Crystal & Symmetry & Case & Theory & Remark & CBM effective mass [m_e] \\
\hline
Cd1 Mg7 S4 Se2 Te2 & Pm & - & PW91 & - & 0.21 \\
Bi1 Sb3 Se3 Te3 & Cm & freestanding sheet, 1-layer slab & PBE+D3 & - & 0.11 \\
Ga2Al3P2As3 & Cm & - & GGA-PBEsol & doubtful & 0.33 \\
Al1 As2 In3 P2 & P1 & - & GGA-PBE & - & 0.04 \\
Al5P2As3 & R3m & - & vdW-DF2 & - & 0.36 \\
Br1 Cl5 Rb2 Sn2 & Cmmm & - & SCAN & - & 0.21 \\
Bi1 I6 Sb1 & R3 & - & PBE+D3 & - & 0.49 \\
ScInSi2O7 & C2 & - & DFT-LDA & - & 0.54 \\
Al6AsP2Sb3 & Cm & - & GGA-PBE & - & 0.13 \\
Al1 Ga1 In1 S6 Sc1 & Cm & - & revPBE & - & 0.64 \\
Ga1 N8 Sc6 Y1 & P$\bar{1}$ & - & LAK & doubtful & 0.32 \\
BaPbSn2O6 & I-42m & - & optB86b-vdW & - & 0.46 \\
Ge1 Sb2 Se2 Te2 & R3m & - & MS2 & doubtful & 0.14 \\
O6 Si1 Sn1 Zn2 & Cm & - & GGA-PBE & - & 0.29 \\
Hf3 O8 Zr1 & C222 & - & GGA-PBEsol & - & 0.63 \\
rhombohedral BN & - & freestanding sheet, 2-layer & rev-vdW-DF2 & doubtful & 0.51 \\
MgZnSe2 & P3m1 & - & DFT-LDA & - & 0.12 \\
wurtzite SiGe & - & - & GGA-PBEsol & - & 0.27 \\
N2 Nb1 Ta1 & C2 & - & DFT-LDA & doubtful & 0.46 \\
Mg2GaAl3O8 & R-3m & - & GGA-PBEsol & - & 0.35 \\
Ga6AlInN8 & Cm & - & mBJ & - & 0.24 \\
Al1 In1 N2 & Cm & - & r²SCAN & - & 0.19 \\
Al1 In1 O6 Sc2 & R3 & - & GGA-PBEsol & - & 0.46 \\
Cl5 F3 I3 Sb1 & P1 & - & r2SCAN+D3(BJ)-ATM & - & 1.75 \\